Computed values

When the (010) surface of Ga3NPSb [Cm] (7.5 Å film) is calculated with r²SCAN, the mean distance to the nearest neighbour is 2.103 Å, the distance between the film's outermost nuclei is 6.806 Å and the shortest distance between two atoms is 1.858 Å. When the (11-20) surface of Hg2Zn2SeTe3 [P3m1] (4.4 Å film) is calculated with GGA-PBEsol, the electron affinity is 3.5 eV. We ran r²SCAN+rVV10 on cadmium substituting for niobium in InNbO$_{4}$ (indium niobium oxide) [P2/c, #13] (1 of 4 replaced) (remark: doubtful: it includes the strain energy of another functional's geometry) and found that its substitution energy is 12.0 eV. When a 2D form of CaS$_{2}$O$_{6}$ is calculated with GGA-PBEsol, the electron affinity is 2.3 eV. We ran r²SCAN on Si$_{55}$PC$_{8}$ [Cm, #8] and found that its density of states within about 0.4 eV of the Fermi level is 0.102 states/eV per atom. We ran BEEF-vdW on a neutral indium monovacancy (site 1 of 3) in In$_{3}$Al$_{3}$N$_{4}$As$_{2}$ [Cm, #8] (supercell size: 36 atoms, reference: pure elements) (remark: doubtful: it includes the strain energy of another functional's geometry) and found that its defect formation energy is -1.5 eV. When Pd3Cu13 [Amm2] is calculated with optB88-vdW, the density of states within about 0.4 eV of the Fermi level is 0.299 states/eV per atom. When the Ti-Ni-Pd compound Ti$_{2}$Ni$_{5}$Pd [I4/mmm, #139] is calculated with r²SCAN (remark: doubtful: the average over energy may be far from the value at the Fermi level itself, and can even change the other way), the density of states within about 0.4 eV of the Fermi level is 0.738 states/eV per atom.